With harmonic transition-state theory on rev-vdW-DF2, we obtain for the reaction Al(CH3)3* → Al(CH3)2* + CH3* on Al-terminated RuAl(100) precovered with 5.6 Cl per nm² (1.07 nm² cell) (remark: this method missed its lab check on clean surfaces' barriers; the search may have missed a lower arrangement of the layer) a log10 of the forward rate constant in s⁻¹ (200 °C) of 8.5, a log10 of the forward rate constant in s⁻¹ (300 °C) of 9.5, a log10 of the forward rate constant in s⁻¹ (400 °C) of 10.2, a log10 of the backward rate constant in s⁻¹ (300 °C, per site at unit coverages) of 6.8 and a log10 of the reaction probability per collision from the gas (300 °C, if the layer doesn't block it) of 0.0. Calculations on the reaction Zr(CH3)CpCl2* → ZrCpCl2* + CH3* on Al-terminated D023-ZrAl3(110) with harmonic transition-state theory on optB88-vdW//rev-vdW-DF2 (remark: the same calculation in rev-vdW-DF2 missed its lab check on barriers) yield a log10 of the forward rate constant in s⁻¹ (200 °C) of 12.4, a log10 of the forward rate constant in s⁻¹ (300 °C) of 12.4, a log10 of the forward rate constant in s⁻¹ (400 °C) of 12.5 and a log10 of the backward rate constant in s⁻¹ (300 °C, per site at unit coverages) of 7.0. Calculations on H transfer to the surface (Si3H8* → SiH3SiHSiH3* + H*) on the Si-terminated (112) slab of tetragonal WSi2 with a preadsorbed O layer of 12.9 atoms nm⁻² (1.24 nm² surface supercell) with harmonic transition-state theory on rev-vdW-DF2 (remark: this method missed its lab check on clean surfaces' barriers; the surface itself rearranges; it may split as it lands; may include a further rebuilding of the surface) yield a log10 of the forward rate constant in s⁻¹ (200 °C) of -0.5, a log10 of the forward rate constant in s⁻¹ (300 °C) of 1.7 and a log10 of the forward rate constant in s⁻¹ (400 °C) of 3.2. Calculations on the reaction Ir(MeCp)(chd)* → Ir(cyclo[C(CH2)CHCHCHCH])(chd)* + H* on Ir(211) precovered with 7.7 NH per nm² (1.82 nm² cell, chd: 1,3-cyclohexadiene) with harmonic transition-state theory on r2SCAN+rVV10//rev-vdW-DF2 (remark: the same calculation in rev-vdW-DF2 missed its lab check on clean surfaces' barriers; an adsorbate's ring lies on the surface, and has nearly left its metal; may be too fast, as any rise to the separated fragments isn't counted) yield a log10 of the forward rate constant in s⁻¹ (200 °C) of 4.2, a log10 of the forward rate constant in s⁻¹ (300 °C) of 5.7 and a log10 of the forward rate constant in s⁻¹ (400 °C) of 6.8. With harmonic transition-state theory on RPBE//rev-vdW-DF2, we obtain for the reaction Rh(EtCp)(chd)* → Rh(EtCp)* + chd* on Rh(111) precovered with 5.7 NH per nm² (1.57 nm² cell, chd: 1,3-cyclohexadiene) (remark: the path may rise further; a lower path may have been missed; only an estimate, as no saddle converged; may be too fast, as any rise to the separated fragments isn't counted; the reactant is unbound in this method, so this means little) a log10 of the forward rate constant in s⁻¹ (200 °C) of -6.1, a log10 of the forward rate constant in s⁻¹ (300 °C) of -2.8 and a log10 of the forward rate constant in s⁻¹ (400 °C) of -0.4. With harmonic transition-state theory on optB88-vdW//rev-vdW-DF2, we obtain for the reaction Al(acac)I* → AlI* + acac* on Al-terminated Ni2Al3(10-11) (acac: acetylacetonate) (remark: the same calculation in rev-vdW-DF2 missed its lab check on barriers) a log10 of the forward rate constant in s⁻¹ (200 °C) of 1.9, a log10 of the forward rate constant in s⁻¹ (300 °C) of 4.0, a log10 of the forward rate constant in s⁻¹ (400 °C) of 5.5 and a log10 of the backward rate constant in s⁻¹ (300 °C, per site at unit coverages) of 5.6. Calculations on the reaction CC(O)CHC(CF)O* → CC(O)CHC(C)O* + F* on Al/Cu-terminated η2-CuAl(001) (axes b < c < a) with harmonic transition-state theory on rev-vdW-DF2 (remark: this method missed its lab check on barriers; the surface itself rearranges) yield a log10 of the forward rate constant in s⁻¹ (200 °C) of 12.2, a log10 of the forward rate constant in s⁻¹ (300 °C) of 12.4, a log10 of the forward rate constant in s⁻¹ (400 °C) of 12.6 and a log10 of the backward rate constant in s⁻¹ (300 °C, per site at unit coverages) of -6.8. With harmonic transition-state theory on r2SCAN+rVV10//rev-vdW-DF2, we obtain for scission of surface-bound Ni(CO)3 into surface-bound Ni(CO)2 and CO on Ni(111) (remark: the same calculation in rev-vdW-DF2 missed its lab check on barriers; no saddle was found on the path) a log10 of the forward rate constant in s⁻¹ (200 °C) of 11.8, a log10 of the forward rate constant in s⁻¹ (300 °C) of 12.0 and a log10 of the forward rate constant in s⁻¹ (400 °C) of 12.2. With harmonic transition-state theory on RPBE//rev-vdW-DF2, we obtain for the reaction AlCpI2* → AlI2* + (Cp)* on Al-terminated NiAl(100) (remark: an adsorbate's ring lies on the surface, and has nearly left its metal) a log10 of the forward rate constant in s⁻¹ (200 °C) of 13.0, a log10 of the forward rate constant in s⁻¹ (300 °C) of 13.1 and a log10 of the forward rate constant in s⁻¹ (400 °C) of 13.1. Calculations on bond cleavage in CHCHCHCHC* to yield CHCHCHC* and CH* on the Si-terminated HfSi(210) slab (bulk cell with b < c < a) with harmonic transition-state theory on rev-vdW-DF2 (remark: this method missed its lab check on barriers; the barrier may be too low, as DFT didn't follow the whole path) yield a log10 of the forward rate constant in s⁻¹ (200 °C) of 1.9, a log10 of the forward rate constant in s⁻¹ (300 °C) of 3.9, a log10 of the forward rate constant in s⁻¹ (400 °C) of 5.2 and a log10 of the backward rate constant in s⁻¹ (300 °C, per site at unit coverages) of 3.9. With harmonic transition-state theory on r2SCAN+rVV10//rev-vdW-DF2, we obtain for the reaction SiH(CH3)3* → Si(CH3)3* + H* on Mo(110) precovered with 4.5 N(CH3)2 per nm² (1.12 nm² cell) (remark: the same calculation in rev-vdW-DF2 missed its lab check on clean surfaces' barriers; the layer rearranges into a higher form than its reference, and a lower one may exist; may be too fast, as any rise to the separated fragments isn't counted) a log10 of the forward rate constant in s⁻¹ (200 °C) of -1.7, a log10 of the forward rate constant in s⁻¹ (300 °C) of 0.4, a log10 of the forward rate constant in s⁻¹ (400 °C) of 1.9 and a log10 of the reaction probability per collision from the gas (300 °C, if the layer doesn't block it) of -12.4. With harmonic transition-state theory on RPBE//rev-vdW-DF2, we obtain for the SiCl2F2* → SiClF2* + Cl* step on ZrSi2(021) with Si termination and axes c < a < b (remark: DFT didn't follow the whole path; the reactant is unbound in this method, so this means little) a log10 of the forward rate constant in s⁻¹ (200 °C) of 6.0, a log10 of the forward rate constant in s⁻¹ (300 °C) of 7.0 and a log10 of the forward rate constant in s⁻¹ (400 °C) of 7.8.